| formula | space group | system | theory | result |
|---|---|---|---|---|
| AuAl2 | Fm-3m | S_{i} diffusion, resting state S_Au plus kicked-out Au, rate-limiting saddle of three-dimensional migration, CN = 2 Al + 2 Au, off-lattice host Al | r²SCAN | energy ħω of the lower of the two S modes transverse to the diffusion path (frozen lattice) 44 meV; energy ħω of the higher of the two S modes transverse to the diffusion path (frozen lattice) 47 meV |
| PtAl2 | Fm-3m | S_{i} diffusion, at the highest saddle point of the 3D migration path, S with 1 Pt and 6 Al neighbors and host Pt off-site, while at the energy minimum S displaces one Pt and sits on its site | r²SCAN | energy ħω of the lower of the two S modes transverse to the diffusion path (frozen lattice) 38 meV; energy ħω of the higher of the two S modes transverse to the diffusion path (frozen lattice) 49 meV |
| Ru2Al3 | I4/mmm | sulfur interstitial defect, lowest-energy site, S coordinated by 2 Al and 4 Ru | r²SCAN | lowest of the three local vibrational mode energies of S (host atoms fixed) 52 meV; S vibrational energy ħω (middle of three modes, frozen host lattice) 52 meV; highest of the three localised-mode energies of sulfur (frozen host) 54 meV |
| RhAl | Pm-3m | sulfur interstitial defect, lowest-energy site, S coordinated by 2 Al and 4 Rh | r²SCAN | lowest of the three local vibrational mode energies of S (host atoms fixed) 39 meV; S vibrational energy ħω (middle of three modes, frozen host lattice) 52 meV; highest of the three localised-mode energies of sulfur (frozen host) 62 meV |